DFT results

We ran PBEsol + non-self-consistent spin-orbit coupling on rescaled r²SCAN geometries on a freestanding 1.16-nm-thick (100)-oriented thin film of iridium [Fm-3m, cubic] (6 atomic layers thick, top surface covered by an ordered oxygen overlayer at 6.7 atoms nm⁻², T = 300 K, current ∥ [001]) (remark: not checked against measurements) and found that its ballistic conductance per width (Fermi level shifted by -0.2 eV) is 18.4 G₀/nm, its ballistic conductance per width (Fermi level shifted by -0.1 eV) is 17.9 G₀/nm, its ballistic conductance per width (Fermi level shifted by +0.1 eV) is 17.6 G₀/nm and its ballistic conductance per width (Fermi level shifted by +0.2 eV) is 18.3 G₀/nm.

We ran RPBE on rescaled r²SCAN geometries on a freestanding 0.22-nm-thick (110)-oriented thin film of molybdenum [Im-3m, cubic] (1-atomic-layer slab, [001] transport direction, 300 K) (remark: not checked against measurements; the relaxation wasn't fully converged; functionals differ widely on its moments) and found that its ballistic conductance per width is 10.9 G₀/nm, its ballistic conductance per cross-sectional area is 3.77 ×10¹⁵ S/m², its ratio to the bulk's ballistic conductance per area is 3.02 and its ratio to the bulk's conductivity (at the same constant relaxation time) is 2.44.

When a freestanding 0.72-nm-thick (100)-oriented thin film of copper [Fm-3m, cubic] (4 atomic layers thick, top surface covered by an ordered oxygen overlayer at 7.8 atoms nm⁻², T = 300 K, current ∥ [001]) is calculated with PBEsol on rescaled r²SCAN geometries (remark: not checked against measurements), the ballistic conductance per width is 6.73 G₀/nm, the ballistic conductance per cross-sectional area is 0.732 ×10¹⁵ S/m², the ratio to the bulk's ballistic conductance per area is 0.654, the ratio to the bulk's conductivity (at the same constant relaxation time) is 0.546 and the ratio to the clean film's ballistic conductance (along the same crystal direction) is 0.648.

We ran RPBE on rescaled r²SCAN geometries on a freestanding 1.21-nm-thick (110)-oriented thin film of nickel monoaluminide [Pm-3m, cubic] (6 atomic layers thick, top surface covered by an ordered fluorine overlayer at 8.6 atoms nm⁻², T = 300 K, current ∥ [1-10]) (remark: not checked against measurements) and found that its ballistic conductance per width (Fermi level shifted by -0.2 eV) is 12.7 G₀/nm, its ballistic conductance per width (Fermi level shifted by -0.1 eV) is 13.8 G₀/nm, its ballistic conductance per width (Fermi level shifted by +0.1 eV) is 12.7 G₀/nm and its ballistic conductance per width (Fermi level shifted by +0.2 eV) is 11.6 G₀/nm.

When a freestanding 0.71-nm-thick (100)-oriented thin film of cobalt disilicide [Fm-3m, cubic] (5-atomic-layer slab, Si termination on both surfaces, 300 K, current ∥ [001]) is calculated with r2SCAN meta-GGA (remark: not checked against measurements), the ballistic conductance per width (Fermi level shifted by -0.2 eV) is 8.05 G₀/nm, the ballistic conductance per width (Fermi level shifted by -0.1 eV) is 7.72 G₀/nm, the ballistic conductance per width (Fermi level shifted by +0.1 eV) is 8.10 G₀/nm and the ballistic conductance per width (Fermi level shifted by +0.2 eV) is 7.77 G₀/nm.